Computed values

Calculations on CaTiIrAl [P4/nmm] with SCAN+rVV10 (remark: doubtful: the average over energy may be far from the value at the Fermi level itself, and can even change the other way) yield a DOS within ~0.2 eV of E_F of 0.280 states/eV per atom.
Calculations on Zr3Te2 [I4/mmm] (-3% biaxial strain in the (001) plane) with r2SCAN+D3(BJ) yield a mean atomic volume of 24.4 A^3/atom.
Calculations on Hf2Ir2Co2GaAl [P-4m2] (-1.6% biaxial strain in the (001) plane) with DFT-PBEsol yield a mean atomic volume of 14.3 A^3/atom.
Calculations on NiPdSi₂ [P4mm] with SevenNet-l3i5 (machine-learned potential) (remark: doubtful: it relaxed to a cell whose proportions differ from the given one's by over 8%) yield a mean atomic volume of 12.9 A^3/atom.
With DFT-r2SCAN, we obtain for GaAg₂Au₂ [C2/c] a mean Ga-site bond distance (CN = 12) of 2.905 angstrom.
With vdW-DF-C09, we obtain for Pd2PtAuZn [Cmcm] (remark: doubtful: it includes the strain energy of another functional's geometry) an E_f of -0.23 eV per atom.
With DFT-PBEsol, we obtain for K2ZnH4 [I4/mmm] an E_f of -0.16 eV per atom.
Calculations on AuCa₂O₂Cl [R-3m] (+1% biaxial strain in the (0001) plane) with DFT-PBEsol yield an energy difference ΔE with respect to the unstrained lattice of 1.251 meV atom⁻¹ and a ⟨σ_∥⟩ (tension positive) of 1.235 GPa.